Computed values

We ran HSE06 on the (110) Zr₄NiZn₃ surface [P4/mmm] (4.6 Å thin film) (remark: doubtful: it includes the strain energy of another functional's geometry) and found that its surface energy is 1.73 J/m².

We ran r2SCAN+SOC on the (001) ScGe₂ surface [Cmcm] (5.7 Å thin film) (remark: doubtful: it includes the strain energy of another functional's geometry) and found that its surface energy is 1.30 J/m².

When the (010) double perovskite In₂MnNiO₆ surface (5.3 Å thin film) is calculated with PBEsol, the surface energy is 1.34 J/m².

We ran PET-MAD-S 1.6 (machine-learned potential) on the (110) surface of YAg8 [I4/mmm] (6.2 Å film) and found that its surface energy is 0.96 J/m².

When the (110) YZrN₂ surface [P4/mmm] (9.4 Å thin film) is calculated with TM (remark: doubtful: it includes the strain energy of another functional's geometry), the surface energy is 1.38 J/m².

We ran PBEsol on the (100) Hf₂WTiO₈ surface [Cmm2] (10.0 Å thin film) and found that its surface energy is 1.16 J/m².

When the (010) YHOSe surface [P2₁/m] (9.9 Å thin film) is calculated with r2SCAN, the surface energy is 0.71 J/m².

When the (110) CrMn₂Co surface [P4/mmm] (6.0 Å thin film) is calculated with PBEsol (remark: doubtful), the surface energy is 2.87 J/m².